{"formula": "clean TiC(100) surface with an adsorbed Sn_2 cluster", "case": "lowest flat-lying form", "xc": "r2SCAN+rVV10", "smallest Sn-Sn separation within the cluster [angstrom]": 2.90, "shortest interatomic distance to C in the surface [angstrom]": 2.23, "cluster net charge from Bader analysis [e]": 0.29, "Σm_Hirshfeld over the cluster atoms (spin only) [μ_B]": 0.0, "adhesion energy from a single-point free-cluster reference at the supported geometry (positive if bound) [eV]": 4.58}